Calculated properties

With r2SCAN, we obtain for an O vacancy with added F near the interface of SiO2 on the (001) surface of Si (model 3) (0.3 angstroms inside the silicon from interface 1) (remark: one site in one model; not checked against measurements) a F binding energy at fixed charge state q = 0 (free-atom reference, positive = bound) of 4.44 eV, an E_b vs. free F atom (E_F = E_V of Si, positive if bound) of 5.13 eV, a binding energy relative to an isolated F atom with the Fermi level at Si midgap (positive = bound) of 4.75 eV and an energy required to remove F as a free atom with E_F at the bottom of the Si conduction band of 4.52 eV.